Computed values

According to DD-PBE0 on HSE06 geometries, a Hf–Ge defect pair (HfZr–GeZr) in monoclinic ZrO2 (defect charge +1, electron spin 1/2, point symmetry ~C1) has a combined contribution of all germanium atoms to the net spin magnetisation of 0.00 electrons, a combined contribution of all hafnium atoms to the net spin magnetisation of -0.01 electrons, a combined contribution of all oxygen atoms to the net spin magnetisation of 1.04 electrons and a combined contribution of all zirconium atoms to the net spin magnetisation of -0.02 electrons.
According to HSE06 hybrid DFT, vanadium on a lattice site in Ge-I (lattice fixed at experiment, -1 charge state, S = 1, symmetry close to Td) has a combined contribution of all germanium atoms to the net spin magnetisation of -0.30 electrons and a combined contribution of all vanadium atoms to the net spin magnetisation of 2.30 electrons.
At the PBEsol on HSE06 geometries level, an O–P defect pair (O_i–P_Ge) in zinc blende Si0.5Ge0.5 (ordered alloy phase, net charge 0, electron spin 1/2, defect symmetry ≈ Cs) (remark: this charge is never the stable one; probably depends on the cell's size; sensitive to the k-mesh) shows a combined contribution of all germanium atoms to the net spin magnetisation of 0.29 electrons, a combined contribution of all oxygen atoms to the net spin magnetisation of 0.02 electrons, a combined contribution of all phosphorus atoms to the net spin magnetisation of 0.08 electrons and a combined contribution of all silicon atoms to the net spin magnetisation of 0.61 electrons.
According to DD-PBE0 on HSE06 geometries, Hf on Ge's site next to P on Ge's site in alpha-quartz GeO2 (P3121) (charge 0, spin 1/2, about C1 symmetry) (remark: this charge is never the stable one) has a combined contribution of all germanium atoms to the net spin magnetisation of 0.57 electrons, a combined contribution of all hafnium atoms to the net spin magnetisation of 0.00 electrons, a combined contribution of all oxygen atoms to the net spin magnetisation of 0.43 electrons and a combined contribution of all phosphorus atoms to the net spin magnetisation of 0.00 electrons.